Task: estimate the GGA-PBEsol result for GaAlP2 (P-4m2).
Answer: shear modulus (Hill average) 49.27 GPa, Young's modulus (Hill average) 124.1 GPa, elastic constant C11 161.2 GPa, elastic constant C12 33.42 GPa and elastic constant C13 63.23 GPa

Task: estimate the r²SCAN+D3(BJ) result for Pt2SSe3 (P21/m).
Answer: energy relative to the P2/m order -0.826 meV/atom

Task: estimate the LDA result for 10H-zinc monosulfide (P63mc) (-0.8% biaxial strain in the (0001) plane).
Answer: hole mass (harmonic mean over directions) 0.414 m_e
As measured, unstrained ZnS (phase not stated) has a hole mass of 0.57 m_e (weighted average).

Q: What does SevenNet-0 (machine-learned potential) give for NbMo3 (P4/mmm)?
A: The shear modulus (Hill average) is 39.03 GPa, the Young's modulus (Hill average) is 111.0 GPa, the elastic constant C11 is 286.4 GPa, the elastic constant C12 is 226.6 GPa, the elastic constant C13 is 208.8 GPa and the elastic constant C33 is 289.1 GPa.

Q: What does PET-OMat-S (machine-learned potential) give for Bi2RuFeO6 (R3)?
A: The volume is 13.2 Å³ per atom.

Task: estimate the PBE0@PBE result for HfZrSe4 (I41/a).
Answer: computed band gap 2.26 eV

Task: estimate the PBE+D3(BJ) result for GeSi3O8 (C2/m) (+1% biaxial strain in the (100) plane).
Answer: computed smallest direct gap 3.729 eV

Task: estimate the r²SCAN+SOC result for Y2InPb5 (I4/mmm).
Answer: elastic constant C33 66.36 GPa, elastic constant C44 21.81 GPa, Poisson's ratio (Hill average) 0.383, longitudinal speed of sound in a polycrystal 2.724 km/s, transverse speed of sound in a polycrystal 1.185 km/s and elastic Debye temperature 131.4 K

Q: What does SevenNet-l3i5+D3(BJ) (machine-learned potential) give for ZrGeSi4N8 (Pm) (remark: without LO-TO splitting)?
A: The highest zone-center phonon is 1032 cm⁻¹.

Q: What does GGA-PBE give for β-zirconium monosilicide (Cmcm) (-1.5% biaxial strain in the (010) plane)?
A: The density of states within about 0.2 eV of the Fermi level is 0.276 states/eV per atom, the energy relative to the unstrained cell is 8.527 meV/atom and the mean in-plane stress, positive in tension is -5.293 GPa.

Q: What does GGA-PBEsol give for Cu2PF (P-4m2)?
A: The lowest optical phonon at the zone centre (negative if imaginary) is 28.24 cm⁻¹.

Task: estimate the MACE-MPA-0 (machine-learned potential) result for zirconium orthogermanate (ZrGeO4) (P-4m2).
Answer: lowest optical phonon at the zone centre (negative if imaginary) -69.03 cm⁻¹

Q: What does RPBE give for zirconium titanate (ZrTiO4) (P-4m2) (at 8 GPa) (remark: doubtful)?
A: The electron effective mass is 1.00 electron masses.

Q: What does RPBE give for Ti2MoAlC2 (P63mc) (at 2.5 GPa)?
A: The computed band gap is 0.00 eV.

Q: What does PBEsol+U give for MgZnSe2 (R3m) (at 4.5 GPa)?
A: The electron effective mass is 0.15 electron masses.

Q: What does WC give for CoO (R3m)?
A: The computed band gap is 0.00 eV.